r2SCAN gives rhombohedral Ge13Si [R3m] a formation energy of 0.01 eV per atom.
PBE gives a neutral Sc self-interstitial in rhombohedral O3Sc2 [R-3c] (40-atom cell) (remark: doubtful) a net spin moment of the cell of 0.346 μB and a largest spin moment on one atom of 0.033 μB.
PBE predicts that cubic Co2HgTi(110) [Fm-3m] (6.4 Å film) has a density of states within about 0.2 eV of the Fermi level of 0.850 states/eV per atom.
r2SCAN predicts that the neutral O vacancy (next to 4 Zn) in trigonal ordered Mg0.5Zn0.5O [P3m1] (32-atom cell, from the pure elements) has a formation energy of 4.25 eV.